Computed values

2L InSe (parallel, AbbA BccB → AbbA CaaC midpoint), registry given bottom first, anions in caps, symmetric dual-gate FET doping, electronic T = 300 K, frozen ions / r2SCAN+rVV10 (remark: not checked against measurements) / electronic free energy relative to AbbA BccB stacking with 3×10¹³ electrons per cm²: 18.59 meV per unit cell